DFT results

At the r2SCAN0 level, zinc-blende SiGe (F-43m) (remark: doubtful: it includes the strain energy of another functional's geometry) shows a ΔE vs. P4322 order of 3.202 meV/atom.